Q: What does mBJ give for CdCuGeO4 (space group Pmc21)?
A: The magnetization M is 0.1 μB/atom.

Q: What does optB86b-vdW give for a CoMn(110) slab (space group Pm-3m) (7.9 Å film)?
A: The magnetization M is 1.9 μB/atom.

Q: What does LDA give for Fe3NTi (space group Pm-3m)?
A: The magnetization M is 0.1 μB/atom.

Measurements on Ni (Fm-3m) find a saturation moment per atom of 0.605 μB (absolute saturation).
Task: estimate the LDA result for Ni.
Answer: magnetization M 0.6 μB/atom

Q: What does LDA give for a Ni3Pd2(100) slab (space group C2/m) (11.2 Å film)?
A: The magnetization M is 0.5 μB/atom.

Q: What does PBEsol give for a thin film exposing the (10-10) face of GeMnPd (about 10 Å thick, with Hf for the outermost Pd)?
A: The magnetization M is 1.0 μB/atom.

Q: What does PBEsol give for the (110) surface of Fe2CoPd (space group P4/mmm) (5.7 Å film)?
A: The magnetization M is 2.0 μB/atom.

Task: estimate the rev-vdW-DF2 result for an atomically thin sheet of Cl6FeSc (space group R3) (2 layers).
Answer: magnetization M 0.6 μB/atom